First-principles data

Formula  Space group  Functional  Remark  Result  expt.
tetragonal ZnCoGeO4  P4_122, no. 91  r²SCAN+U and HSE06  signs depend on the cell's orientation  d14 -0.2 pC/N  -
ZnCoFe4O8  F-43m  r²SCAN+U and HSE06  signs depend on the cell's orientation  d14 -0.2 pC/N  -
monoclinic ordered ZrSe1.5S1.5  Pm, no. 6  r²SCAN+rVV10 and r²SCAN  signs depend on the cell's orientation  d31 0.1 pC/N; d32 0.1 pC/N; d33 0.8 pC/N; d35 -0.4 pC/N  -
monoclinic CuMgInTe3  Cm, no. 8  r²SCAN+rVV10 and r²SCAN  signs depend on the cell's orientation  d31 0.6 pC/N; d32 0.8 pC/N; d33 -1.4 pC/N; d35 -1.2 pC/N  -
triclinic AlPSe3S  P1, no. 1  r²SCAN+rVV10 and r²SCAN  signs depend on the cell's orientation  d31 -3.3 pC/N; d32 2.0 pC/N; d33 1.8 pC/N; d34 0.6 pC/N; d35 1.7 pC/N; d36 8.9 pC/N  -
monoclinic SrAg2GeSe2S2  C2, no. 5  DFT-r2SCAN  signs depend on the cell's orientation  d34 -18.6 pC/N; d36 14.5 pC/N  -
trigonal zinc sulphide (ZnS)  P3m1, no. 156  DFT-r2SCAN  signs depend on the cell's orientation  d15 -2.2 pC/N; d22 -0.8 pC/N; d31 -0.9 pC/N; d33 1.6 pC/N  -
orthorhombic CaGeS2  Pmc2_1, no. 26  DFT-r2SCAN  signs depend on the cell's orientation  d15 -17.8 pC/N; d24 -27.8 pC/N; d31 12.6 pC/N; d32 -19.5 pC/N; d33 -18.5 pC/N  -
monoclinic Ga8O5(BO4)(BO3)3  Cm, no. 8  DFT-r2SCAN  signs depend on the cell's orientation  d11 0.4 pC/N; d12 -0.7 pC/N; d13 1.4 pC/N; d15 -1.8 pC/N; d24 1.0 pC/N; d26 -0.1 pC/N  -
orthorhombic ordered AgGe0.5Si0.5S2  Pmn2_1, no. 31  DFT-r2SCAN  signs depend on the cell's orientation  d15 38.2 pC/N; d24 -30.5 pC/N; d31 0.2 pC/N; d32 -3.5 pC/N; d33 3.9 pC/N  -
monoclinic SnSbBS4  P2_1, no. 4  r²SCAN+rVV10 and r²SCAN  signs depend on the cell's orientation  d34 -5.6 pC/N; d36 0.6 pC/N  -
monoclinic CaP2N4  Cc, no. 9  DFT-r2SCAN  signs depend on the cell's orientation  d11 14.0 pC/N; d12 -2.1 pC/N; d13 -6.9 pC/N; d15 -2.2 pC/N; d24 -6.3 pC/N; d26 -2.7 pC/N  -
hexagonal molybdenum(VI) oxide (MoO3)  P6_3, no. 173  DFT-r2SCAN  signs depend on the cell's orientation  d14 24.5 pC/N; d15 -61.3 pC/N; d31 -2.3 pC/N; d33 -8.4 pC/N  -
tetragonal ordered BeGe0.5Si0.5As2  I-4, no. 82  DFT-r2SCAN  signs depend on the cell's orientation  d14 -2.2 pC/N; d15 -0.1 pC/N; d31 -0.2 pC/N; d36 -2.0 pC/N  -
Li2AgSb  F-43m  DFT-r2SCAN  signs depend on the cell's orientation  d14 0.8 pC/N  -
tetragonal AgIn2PSe2  I-4m2, no. 119  r²SCAN+rVV10 and r²SCAN  signs depend on the cell's orientation  d15 11.2 pC/N; d31 3.1 pC/N  -
Zn2VIO7  Pc  DFT-r2SCAN  signs depend on the cell's orientation  d31 2.9 pC/N; d32 -7.3 pC/N; d33 -5.7 pC/N; d35 -2.4 pC/N  -
Sr2ZnSbP  Cmc21  r²SCAN+rVV10 and r²SCAN  signs depend on the cell's orientation  d15 -0.7 pC/N; d24 -6.5 pC/N; d31 1.8 pC/N; d32 -3.8 pC/N; d33 0.8 pC/N  -
monoclinic AsOF  P2_1, no. 4  r²SCAN+rVV10 and r²SCAN  signs depend on the cell's orientation  d34 -11.7 pC/N; d36 5.8 pC/N  -
cubic ordered Mg0.75Cd0.25Se  P-43m, no. 215  r²SCAN+rVV10 and r²SCAN  signs depend on the cell's orientation  d14 9.8 pC/N  -
monoclinic Ag2HgSiTe3Se  Cm, no. 8  r²SCAN+rVV10 and r²SCAN  signs depend on the cell's orientation  d31 -6.5 pC/N; d32 -2.8 pC/N; d33 8.8 pC/N; d35 -3.8 pC/N  -
orthorhombic CdSnAsP  I2_12_12_1, no. 24  r²SCAN+rVV10 and r²SCAN  signs depend on the cell's orientation  d14 -2.0 pC/N; d25 -2.1 pC/N; d36 0.0 pC/N  -
Fe2ScSnO6  P1  r²SCAN+U and HSE06  signs depend on the cell's orientation  d11 0.6 pC/N; d12 -0.3 pC/N; d13 0.0 pC/N; d14 -5.8 pC/N; d15 0.4 pC/N; d16 -1.8 pC/N  -
rhombohedral YSc3(BO3)4  R32, no. 155  DFT-r2SCAN  signs depend on the cell's orientation  d11 7.3 pC/N; d14 -18.6 pC/N  -
defect chalcopyrite HgGa2Te4  I-4  r²SCAN+rVV10 and r²SCAN  signs depend on the cell's orientation  d14 6.0 pC/N; d15 -1.3 pC/N; d31 0.7 pC/N; d36 6.2 pC/N  -
LaTaN3  Cm  DFT-r2SCAN  signs depend on the cell's orientation  d11 31.9 pC/N; d12 -13.3 pC/N; d13 10.2 pC/N; d15 -20.5 pC/N; d24 -1.2 pC/N; d26 5.1 pC/N  -
cubic sodium thioantimonite (Na3SbS3)  P2_13, no. 198  DFT-r2SCAN  signs depend on the cell's orientation  d14 11.0 pC/N  -
LiH2PO4  Pna21  DFT-r2SCAN  signs depend on the cell's orientation  d15 0.5 pC/N; d24 7.6 pC/N; d31 0.5 pC/N; d32 0.7 pC/N; d33 3.7 pC/N  -
sillenite-type Bi12TiO20  -  DFT-r2SCAN  signs depend on the cell's orientation  d14 52.7 pC/N  piezoelectric coefficient d14 = 48 pC/N (sillenite, single crystal)
Pb2Sb2O7  Ima2  DFT-r2SCAN  signs depend on the cell's orientation  d15 3.8 pC/N; d24 3.8 pC/N; d31 0.9 pC/N; d32 1.6 pC/N; d33 -0.4 pC/N  -
orthorhombic Ca4Bi6O13  Amm2, no. 38  DFT-r2SCAN  signs depend on the cell's orientation  d15 -0.3 pC/N; d24 -14.9 pC/N; d31 8.3 pC/N; d32 -12.4 pC/N; d33 -3.4 pC/N  -
monoclinic europium aluminum borate (EuAl3(BO3)4)  C2, no. 5  r²SCAN and HSE06  signs depend on the cell's orientation  d34 -13.4 pC/N; d36 0.6 pC/N  -